DFT results

## H-transfer step from adsorbed CH2NH2 to the W(110) surface, CH2NH2* → CH2NH* + H*
RPBE//rev-vdW-DF2 results
remark: not checked against measurements
ΔrE for separately adsorbed species: -0.80 eV

## surface reaction between MoO2Br2* and SiH3* giving MoO2Br* and SiH3Br* on molybdenum (110)
rev-vdW-DF2 results
remark: this method puts whole depositions too far uphill
ΔrE for separately adsorbed species: 1.00 eV

## clean (0001) surface of ruthenium, reaction BuCN → C5H8N* + H* (by C-H scission; BuCN = pentanenitrile), 1.01 nm² supercell
optB88-vdW//r²SCAN+rVV10 results
remark: not checked against measurements
reaction energy from the separated reactants to the adsorbed products: -1.71 eV

## clean C54-TiSi2(001) surface, reaction Hf(NMe2)4 → C8H23HfN4* + H* (by C-H scission; Hf(NMe2)4 = tetrakis(dimethylamido)hafnium) at a full inhibitor layer of 3-hexyne (bound by hexyne → C6H9* + H*; 2.6 per nm²), 1.57 nm² supercell
rev-vdW-DF2//r²SCAN+rVV10 results
remark: not checked against measurements; a product has no bond to the surface, and might desorb; the slab has a lower form
reaction energy from the separated reactants to the adsorbed products: 0.78 eV

## loss of one H atom from adsorbed Si3H8 to the Co/Si-terminated CoSi(100) surface, leaving SiH3SiH2SiH2* and H*
RPBE//rev-vdW-DF2 results
remark: not checked against measurements; an adsorbate has partly split
ΔrE for separately adsorbed species: -0.24 eV

## the reaction CH2CHC(O)CHCHCHC* → CH2CHC(O)CHCCHC* + H* on Rh(111)
RPBE//rev-vdW-DF2 results
remark: not checked against measurements
ΔrE for separately adsorbed species: 0.13 eV

## amorphous SiO2 with 4.1 OH per nm², reaction [C5H9O2]* + Ru(tmm)(CO)3 → [C5H9O2]Ru(tmm)(CO)2* + CO (Ru(tmm)(CO)3 = tricarbonyl(trimethylenemethane)ruthenium) at a full inhibitor layer of pivalic acid (bound by tBuCOOH + OH* → C5H9O2* + H2O; 2.8 per nm²), less one molecule per cell,, 1.45 nm² cell
r²SCAN+rVV10 results
remark: not checked against measurements; one patch of a glass that a learned potential made; the slab has a lower form
reaction energy from the separated reactants to the adsorbed products: 0.83 eV
ΔE_rxn (separated reactants → separated products): 1.05 eV

## bare Si(001)-(2×1) surface with rebonded SB steps, reaction BH3(g) → BH2* + H* (dissociative adsorption) at two neighbouring rebonded atoms at a step's foot (bare Si and bare Si), 4.73 nm² surface cell
rev-vdW-DF2//r²SCAN+rVV10 results
remark: not checked against measurements; a structure isn't fully relaxed; its electronic state is in doubt; the steps were kept buckled, though a level form with spins is lower in some methods
E_rxn (product vs. separated reactants): -2.06 eV

## elementary step CH3N(CH2)CH2CH2N(CH3)CH3* + * → CH3N(CH3)CH2CH2NCH3* + CH2* on Si-terminated CoSi2(111)
rev-vdW-DF2 results
remark: not checked against measurements
ΔrE for separately adsorbed species: -0.54 eV

## loss of one H atom from adsorbed CH3CH to the Al/Sc-terminated Al3Sc(111) surface, leaving CH2CH* and H*
r²SCAN+rVV10//rev-vdW-DF2 results
remark: not checked against measurements
ΔrE for separately adsorbed species: 0.58 eV

## elementary step CH3C(N)NC(CH2)O* + O* → CH3C(N)NC(CH)O* + OH* on Cu(111)
r²SCAN+rVV10//rev-vdW-DF2 results
remark: not checked against measurements
ΔrE for separately adsorbed species: 0.19 eV

## reaction chain-C6* → CCCCC* + C* on Al-terminated γ-TiAl(110), chain-C6: a chain of bare carbon atoms
rev-vdW-DF2 results
remark: not checked against measurements
ΔrE for separately adsorbed species: -0.26 eV

## CCCCC(ads) → CCC(ads) + C2(ads) on RhSi(011) with Si termination, MnP structure type, axes b < a < c
optB88-vdW//rev-vdW-DF2 results
remark: not checked against measurements
ΔrE for separately adsorbed species: 0.84 eV

## surface reaction TiF4* + AlCl2* ⟶ AlCl2F* + TiF3* on the Al-terminated Al3Ti(110) slab
r²SCAN+rVV10//rev-vdW-DF2 results
remark: this method puts whole depositions too far uphill; may include the slab's own magnetism
ΔrE for separately adsorbed species: 0.30 eV

## reaction Mo((CH3)3CN)2* → Mo((CH3)3CN)* + (CH3)3CN* on Si-terminated tetragonal MoSi2(112)
rev-vdW-DF2 results
remark: this method puts whole depositions too far uphill
ΔrE for separately adsorbed species: -0.15 eV

## loss of one H atom from adsorbed CH2NH2 to the Al/Co-terminated CoAl(110) surface, leaving CHNH2* and H*
optB88-vdW//rev-vdW-DF2 results
remark: not checked against measurements
ΔrE for separately adsorbed species: -0.25 eV

## amorphous InGaZnO4 surface with an OH density of 6.9 nm⁻², reaction O-H* + SiH3(NiPr2) → O-SiH3* + HNiPr2 (first ligand exchange), 1.16 nm² surface cell
rev-vdW-DF2//r²SCAN+rVV10 results
remark: not checked against measurements; one patch of a glass that a learned potential made; the by-product is still bonded
reaction energy excluding product desorption (separated reactants to adsorbed products): -0.97 eV
desorption energy of the gaseous product: 0.27 eV

## non-crystalline silicon oxycarbide containing 9 atom % C but no H (simulation cell Si42C10O64), reaction Si-C + NH3 → Si-NH2 + H-C of one molecule with one Si-C bond, avg. over 3 typical bond sites
r²SCAN+rVV10 results
remark: this method missed its lab check on reaction energies; the glass is a bond-switching model
ΔEr with respect to the isolated gas molecule and the empty glass host (exothermic if < 0): 0.94 eV

## a-HfAl2O5, reaction Hf-O + HF → Hf-F + H-O of one molecule with one Hf-O bond, representative scissile bond of 2.29 Å, attacked Hf center 7-fold coordinated by O, departing O 3-fold by Hf, angled 94° and 103° from that bond
PBE0-D3(BJ) on r²SCAN+rVV10 geometries results
remark: the same calculation in r2SCAN+rVV10 missed its lab check on reaction energies; a learned potential made the glass; other bonds change too; the search is unsure in glasses with a metal; the molecule falls apart with no barrier
ΔEr with respect to the isolated gas molecule and the empty glass host (exothermic if < 0): -0.61 eV

## loss of one H atom from adsorbed Hf(CH3)2 to the Hf/N-terminated HfN(100) surface, leaving Hf(CH2)(CH3)* and H*
optB88-vdW//rev-vdW-DF2 results
remark: this method puts whole depositions too far uphill; the program warned about an electronic state
ΔrE for separately adsorbed species: -0.02 eV

## reaction Ir(acac)(CO)* → Ir(acac)* + CO* on Ir(211), acac: acetylacetonate
RPBE//rev-vdW-DF2 results
remark: this method puts whole depositions too far uphill
ΔrE for separately adsorbed species: -0.53 eV

## bond scission in SiClI3* yielding SiI3* + Cl* on Si-terminated TiSi(210) (axes chosen so that b < c < a)
rev-vdW-DF2 results
remark: not checked against measurements; an adsorbate has partly split
ΔrE for separately adsorbed species: -0.62 eV

## clean (111) surface of platinum, reaction [C6H15O3Si]* + MoO2Cl2 → Cl* + [C6H15O3Si]MoO2Cl* at a full inhibitor layer of trimethoxy(propyl)silane (bound by Si(nPr)(OMe)3 → SiC6H15O3* + ½ H2; 1.8 per nm²), 1.67 nm² supercell
rev-vdW-DF2//r²SCAN+rVV10 results
remark: not checked against measurements
reaction energy from the separated reactants to the adsorbed products: -0.60 eV

## dimerized Si0.5Ge0.5(100)-(2×1) with all dimer atoms singly capped by hydrogen, etch step (*Ge)Si(OH)3 + H2O(g) → *GeH + Si(OH)4(g) (H2O breaking the last Si-Ge back bond; once the site has reacted with 2 H2O), Si center with bond distances of 1.63, 1.64 and 1.64 Å to O and 2.39 Å to Ge before reaction, 2.39 Å bond cleaved, 1.22 nm² simulation cell
rev-vdW-DF2//r²SCAN+rVV10 results
remark: not checked against measurements; may include the relief of strain in an etched pit; one random arrangement of the alloy
ΔE (separated reactants → separated products): -0.72 eV
final-state energy relative to the separated reactants (products still adsorbed): -1.10 eV
desorption energy of the gas-phase product: 0.39 eV